DFT results

compound & system & functional & remark & log10 of the uptake rate on Mo(110) over that on chlorinated cristobalite (150 °C) & log10 of the uptake rate on Mo(110) over that on chlorinated cristobalite (250 °C) & log10 of the uptake rate on Mo(110) over that on chlorinated cristobalite (350 °C) \\
\hline
bare Mo(110) versus α-cristobalite SiO2(101) with 4.9 Cl per nm² & initial uptake of Mo(CO)6 with no inhibitor, precursor at 10 Pa & transition-state theory on rev-vdW-DF2//r2SCAN+rVV10 (no better than guessing on published processes) & this method missed its lab check on sticking probabilities; first steps on ideal surfaces, not a film's selectivity; this approach missed its lab check on selectivity; uptake on Mo(110) may be too high & 17.6 & 14.8 & 12.8 \\